{"formula": "saddle-point configuration for an inward S hop at the Al-terminated Al3Ti(110) surface", "case": "S coverage 1.4 nm⁻², path between the lowest-energy surface site and the lowest-energy site at 2.15–5 Å depth", "xc": "rev-vdW-DF2", "remark": "the saddle leads to a state with a displaced host atom", "Δz of S from the topmost clean-surface atoms (positive outward) [Å]": -4.12, "d_min(S–Ti) [Å]": 2.17, "d_min(S–Al) [Å]": 2.27, "Bader charge on S [e]": -2.02}